## an O vacancy near the interface of monoclinic HfO2(001) on amorphous SiO2, 0.8 Å into the monoclinic HfO2 from interface 2, at a site bonded to 2 Hf, Fermi level at the VBM of monoclinic HfO2, against O2 molecules
HISS results
remark: one site in one model; not checked against measurements
formation energy of the +2 charge state: -2.39 eV
formation energy of the +1 charge state: 1.83 eV
formation energy of the 0 charge state: 6.69 eV
formation energy of the -1 charge state: 12.81 eV
formation energy of the -2 charge state: 19.51 eV

## an isolated pair of neutral Se and Sn atoms, lowest electronic state found, head-on collision, by centre-of-mass energy
scalar-relativistic Hartree-Fock results
remark: not checked against measurements
classical turning point at 1000 eV: 0.665 Å
classical turning point at 3000 eV: 0.4704 Å

## In-Ga-Zn oxide (amorphous, 1:1:2 metal atomic ratio), O atom (neighbours Zn at 1.90 Å (which has 4 O), In at 2.10 Å (6 O), In at 2.21 Å (6 O)), defect-free, quenched sample 1, 1 eV broadening, energy scale calibrated to ZnO's measured peak
LAK with a full core hole on r2SCAN geometries results
remark: not checked against measurements; a learned potential made the glass
maximum cross-section σ_max of the 1st of 2 O K-edge absorption peaks: 0.92 Mb
cross section at the 2nd of 2 maxima in the O K-edge NEXAFS: 0.71 Mb

## OSG (SiCOH) with two methyl groups per three Si atoms (modeled as Si27C18O45H54), reaction Si-CH3 + HBr → Si-Br + CH4 of one molecule with one Si-CH3 bond, at one 1.83 Å bond picked for a low transition state, with the attacked Si bonded to 3 O and 1 C, and the leaving C to 3 H and 1 Si at angles of 110°, 110° and 113° to the bond
transition-state theory on r2SCAN+rVV10 results
remark: not checked against measurements; the glass is a bond-switching model; no tunnelling or back reaction
log₁₀(k0/s⁻¹) at 900 °C, with the zero-point term absorbed into the prefactor k0: 12.4

## an isolated pair of neutral Ti and Rb atoms, lowest electronic state found, relative to the separate atoms
scalar-relativistic ωB97M-V results
remark: not checked against measurements
interatomic potential at 0.6 Å: 813.6 eV
interatomic potential at 0.7 Å: 503.1 eV
interatomic potential at 0.8 Å: 318.6 eV
interatomic potential at 0.9 Å: 203.2 eV
interatomic potential at 1 Å: 132.9 eV
interatomic potential at 1.1 Å: 88.85 eV

## amorphous InGaZnO4 (a-InGaZnO4), Ga atom (bonded to 4 O and 1 H; to 4 O without the defect; 2.14 Å from the defect) at interstitial H (charge -1; as H on metal; nearest metals In at 1.9 Å, Zn at 2.1 Å, Ga at 2.1 Å, Zn at 2.3 Å and In at 3.1 Å)
r²SCAN results
remark: not checked against measurements; a learned potential made the glass; usually not the lowest form at this charge; without the cell's charged background, about 0.2 eV higher per unit of positive charge; with the core hole its sign may differ
initial-state Ga 1s core-level binding energy shift relative to the Ga average in the defect-free film: 0.00 eV
ΔEB(Ga 1s, initial state) with respect to the same site in the defect-free cell: -0.15 eV

## hydroxylated TiO2 (anatase) (001), 4.7 terminal OH/nm^2, reaction O-H* + (O)2Ti(OiPr)2* → (O)3Ti(OiPr)* + iPrOH (later ligand exchange; following O-H* + Ti(OiPr)4 → O-Ti(OiPr)3* + iPrOH and then O-H* + O-Ti(OiPr)3* → (O)2Ti(OiPr)2* + iPrOH; the grafted Ti is bonded to two O of the surface), 1.28 nm² cell
r2SCAN+rVV10 results
remark: may be largely strain
ΔZPE of reaction (to separated products): 0.03 eV

## reaction Ru(dmbd)* + O* → Ru* + CH3C(CH2)C(CH3)CH2O* on Ru(10-15), dmbd: 2,3-dimethylbutadiene
harmonic transition-state theory on r2SCAN+rVV10//rev-vdW-DF2 results
remark: the same calculation in rev-vdW-DF2 missed its lab check on barriers; the saddle is only one stage's, and another may be higher; DFT didn't follow the whole path
200 °C forward rate constant per site at unit coverages, log10(k/s⁻¹): -14.2
300 °C forward rate constant per site at unit coverages, log10(k/s⁻¹): -9.4
400 °C forward rate constant per site at unit coverages, log10(k/s⁻¹): -6.0
log10 of the reverse rate constant in s⁻¹ at 300 °C, per site at unit coverages: 2.2

## reaction AlH3(N(CH3)3)* → AlH2(N(CH3)3)* + H* on Al-terminated θ-CuAl2(001) precovered with 8.2 Cl per nm², 1.46 nm² cell
harmonic transition-state theory on r2SCAN+rVV10//rev-vdW-DF2 results
remark: the same calculation in rev-vdW-DF2 missed its lab check on clean surfaces' barriers; the saddle has no imaginary mode on a rigid slab; the surface itself rearranges; the layer rearranges into a higher form than its reference, and a lower one may exist; any barrier to entering the layer is left out; may be too fast, as any rise to the separated fragments isn't counted
log10 of the unblocked reaction probability per gas-surface encounter at 300 °C (no blocking by the layer): 0.0

## amorphous Ga-Zn-O with Ga:Zn = 1:5, O atom (bonded to 4 Zn; 3.57 Å from the defect) (the lower in shift of 2 such) at an O vacancy holding one H (charge -1; as H on metal; the missing O was bonded to 4 Zn; nearest metals Zn at 1.4 Å, Zn at 1.6 Å, Zn at 1.8 Å, Zn at 2.2 Å and Zn at 3.6 Å)
r²SCAN results
remark: not checked against measurements; a learned potential made the glass; metals trap two of the electrons, and in HSE06 such forms are almost never as stable as charge +1; without the cell's charged background, about 0.2 eV higher per unit of positive charge; with the core hole its sign may differ
initial-state O 1s core-level binding energy shift relative to the O average in the defect-free film: 0.03 eV
ΔEB(O 1s, initial state) with respect to the same site in the defect-free cell: 0.02 eV

## amorphous Ga2O3, O atom (bonded to 3 Ga; to 4 Ga without the defect; 3.96 Å from the defect) at an O vacancy holding one H (charge -1; as H on metal; the missing O was bonded to 3 Ga; nearest metals Ga at 1.1 Å, Ga at 1.6 Å, Ga at 2.5 Å, Ga at 3.1 Å and Ga at 3.4 Å)
r²SCAN results
remark: such values missed their lab check; a learned potential made the glass; metals trap two of the electrons, and in HSE06 such forms are almost never as stable as charge +1
NQCC C_Q for ¹⁷O: 3.41 MHz
quadrupolar asymmetry parameter ηQ: 0.88

## Ce-doped polar orthorhombic ZrO2 (Pca2₁) with Ce on 6.25% of cation sites, (111) film at 0% biaxial strain, one quasi-random Zr30Ce2O64 cell, single domain, axis 1 the long one and 3 along the polarization as counted from fluorite
PBEsol results
remark: not checked against measurements
d33,f along the film normal: -2.68 pm/V

## HfF4(100) slab, ligand transfer F* + Ga(NMe2)3 → NMe2* + GaF(NMe2)2, which hands NMe2 to a top Hf atom (originally bonded to 6 F), 1.52 nm² cell
rev-vdW-DF2//r2SCAN+rVV10 results
remark: not checked against measurements
adsorption energy before reaction (negative if bound): -2.12 eV
energy of the separated products relative to the separated reactants: 0.01 eV
energy of the adsorbed products relative to the separated reactants, before desorption: -1.61 eV
desorption energy of the product molecule: 1.62 eV

## magnesia (MgO), Pb incorporated on the Mg sublattice (Pb_Mg), neutral, 1e20 defects/cm³
PBEsol (partly with r2SCAN force constants) + T-matrix and Boltzmann transport results
remark: the same calculation in r2SCAN missed its lab check
relative decrease in lattice thermal conductivity κL at 300 K: 37 %
additional thermal resistivity at 300 K: 11 m K/kW

## rock-salt yttrium monophosphide (Fm-3m, No. 225), r2SCAN structure
PBEsol + Boltzmann transport with a constant mean free path results
remark: the same calculation in r2SCAN missed its lab check
Hall carrier concentration nH at 295 K (from the magnitude of the mean RH): 0.714 ×10²² cm⁻³
Hall mobility at 295 K normalized to a 1 nm mean free path: 1.42 cm2/V·s

## amorphous In-Ga-Zn oxide (In:Ga:Zn = 5:1:3), O atom (bonded to 2 In and 2 Zn; 2.59 Å from the defect) at interstitial H (charge -1; as H on metal; nearest metals In at 1.8 Å, In at 2.1 Å, Zn at 2.3 Å, In at 3.2 Å and In at 3.3 Å)
r²SCAN results
remark: not checked against measurements; a learned potential made the glass; usually not the lowest form at this charge; includes a lasting rearrangement of the glass; without the cell's charged background, about 0.2 eV higher per unit of positive charge; with the core hole its sign may differ
initial-state O 1s core-level binding energy shift relative to the O average in the defect-free film: -0.48 eV
ΔEB(O 1s, initial state) with respect to the same site in the defect-free cell: -0.25 eV